Computed values

Formula; Space group; Case; Theory; DOS within ~0.2 eV of EF [states/eV per atom]; ⟨vF⟩ [10⁵ m/s]
rhodium aluminide (RhAl); P3m1; lattice fixed to that of RhCo; r2SCAN; 0.558; 5.718